Simulation summary

At the hybrid DFT (HSE06) level, Nb replacing Mg in Mg₃CdTe₄ (space group P4̄3m, No. 215) (an ordered alloy) shows a zero-phonon line (ZPL) for hole capture at q = 0 of 1.87 eV, a lattice reorganization energy λ (h⁺ capture, initial q = 0) of 0.29 eV, a mean energy of the phonons coupled to hole capture by a centre of charge 0 of 21 meV, a lower bound on the HR factor for hole capture at charge 0 of 13.8, a classical activation energy for non-radiative capture of a hole by the defect with charge 0 of 2.20 eV and a peak photon energy emitted if hole capture by the 0 charge state is radiative of 1.59 eV.